At the r²SCAN (on a learned potential's structures, which DFT didn't relax again where its forces were small, with any size correction from that potential's own relaxations) level, tristrontium aluminate (Sr3Al2O6) in R-3c (ion: O, by: vacancy, directions: 3) (remark: here with no correction for the supercell's size) shows an activation barrier for oxygen vacancy migration in three dimensions of 1.20 eV. At the r²SCAN+U (on a learned potential's structures, which DFT didn't relax again where its forces were small, with any size correction from that potential's own relaxations) level, tetragonal spinel copper(II) chromite shows an activation barrier for oxygen vacancy migration in three dimensions of 1.42 eV. According to r²SCAN (on a learned potential's structures, which DFT didn't relax again where its forces were small, with any size correction from that potential's own relaxations), GaTiTaO6 in P42nm has an activation barrier for oxygen vacancy migration in three dimensions of 1.40 eV. According to r²SCAN (on a learned potential's structures, which DFT didn't relax again where its forces were small, with any size correction from that potential's own relaxations), Ba2HfTiO6 in Fm-3m (ion: O, by: vacancy, directions: 3) has an activation barrier for oxygen vacancy migration in three dimensions of 0.83 eV. According to r²SCAN+U (on a learned potential's structures, which DFT didn't relax again where its forces were small, with any size correction from that potential's own relaxations), Hf2MoO6 in P-1 (remark: here with no correction for the supercell's size) has an activation barrier for oxygen vacancy migration in three dimensions of 1.34 eV. According to r²SCAN (on a learned potential's structures, which DFT didn't relax again where its forces were small, with any size correction from that potential's own relaxations), CdIn2SnO6 in R3 has an activation barrier for oxygen vacancy migration in three dimensions of 1.19 eV. At the r²SCAN+rVV10 (on a learned potential's structures, which DFT didn't relax again where its forces were small, with any size correction from that potential's own relaxations) level, double perovskite Ba2ScNbO6 in Fm-3m shows an activation barrier for oxygen vacancy migration in three dimensions of 1.20 eV. According to r²SCAN (on a learned potential's structures, which DFT didn't relax again where its forces were small, with any size correction from that potential's own relaxations), CdGa2SnO6 in R3 has an activation barrier for oxygen vacancy migration in three dimensions of 1.07 eV. At the r²SCAN (on a learned potential's structures, which DFT didn't relax again where its forces were small, with any size correction from that potential's own relaxations) level, LuRuO4 in P21/c (remark: here with no correction for the supercell's size) shows an activation barrier for oxygen vacancy migration in three dimensions of 1.86 eV. According to r²SCAN (on a learned potential's structures, which DFT didn't relax again where its forces were small, with any size correction from that potential's own relaxations), Bi2MgMnO6 in R3 (remark: here with no correction for the supercell's size) has an activation barrier for oxygen vacancy migration in three dimensions of 0.72 eV. At the r²SCAN (on a learned potential's structures, which DFT didn't relax again where its forces were small, with any size correction from that potential's own relaxations) level, CdGa2GeO6 in R3 shows an activation barrier for oxygen vacancy migration in three dimensions of 1.12 eV. At the r²SCAN+U (on a learned potential's structures, which DFT didn't relax again where its forces were small, with any size correction from that potential's own relaxations) level, monoclinic zinc tungstate (ion: O, by: vacancy, directions: 3) shows an activation barrier for oxygen vacancy migration in three dimensions of 2.09 eV. According to r²SCAN (on a learned potential's structures, which DFT didn't relax again where its forces were small, with any size correction from that potential's own relaxations), gadolinium borate (GdBO3) in C2/c has an activation barrier for oxygen vacancy migration in three dimensions of 2.13 eV. At the r²SCAN+U (on a learned potential's structures, which DFT didn't relax again where its forces were small, with any size correction from that potential's own relaxations) level, CuMnTe4O10 in P42/nbc (remark: here with no correction for the supercell's size) shows an activation barrier for oxygen vacancy migration in three dimensions of 0.80 eV. At the r²SCAN (on a learned potential's structures, which DFT didn't relax again where its forces were small, with any size correction from that potential's own relaxations) level, cubic yttrium(III) oxide (ion: O, by: vacancy, directions: 3) (remark: here with no correction for the supercell's size) shows an activation barrier for oxygen vacancy migration in three dimensions of 1.00 eV. At the r²SCAN+U (on a learned potential's structures, which DFT didn't relax again where its forces were small, with any size correction from that potential's own relaxations) level, strontium iron niobate (Sr2FeNbO6) in I4/m (remark: here with no correction for the supercell's size) shows an activation barrier for oxygen vacancy migration in three dimensions of 0.77 eV. At the r²SCAN (on a learned potential's structures, which DFT didn't relax again where its forces were small, with any size correction from that potential's own relaxations) level, FeIrO4 in Cmmm (ion: O, by: vacancy, directions: 3) shows an activation barrier for oxygen vacancy migration in three dimensions of 1.83 eV. According to r²SCAN (on a learned potential's structures, which DFT didn't relax again where its forces were small, with any size correction from that potential's own relaxations), rhombohedral perovskite lanthanum aluminum oxide (ion: O, by: vacancy, directions: 3) has an activation barrier for oxygen vacancy migration in three dimensions of 0.76 eV. According to r²SCAN+rVV10 (on a learned potential's structures, which DFT didn't relax again where its forces were small, with any size correction from that potential's own relaxations), CdTiO3 in Pna21 (remark: here with no correction for the supercell's size) has an activation barrier for oxygen vacancy migration in three dimensions of 0.42 eV. At the r²SCAN (on a learned potential's structures, which DFT didn't relax again where its forces were small, with any size correction from that potential's own relaxations) level, alpha-bismuth tetratitanate (remark: here with no correction for the supercell's size) shows an activation barrier for oxygen vacancy migration in three dimensions of 1.07 eV. At the r²SCAN (on a learned potential's structures, which DFT didn't relax again where its forces were small, with any size correction from that potential's own relaxations) level, Gd3AlO6 in Cmc21 (remark: here with no correction for the supercell's size) shows an activation barrier for oxygen vacancy migration in three dimensions of 1.76 eV.